Computed values

Calculations on MgTe2Zn (R3m, #160) with PBEsol yield an a of 4.407 Å, a lattice constant c of 21.84 Å, a theoretical density of 4.676 g/cm3 and a nearest-neighbor distance averaged over all atoms of 2.671 Å.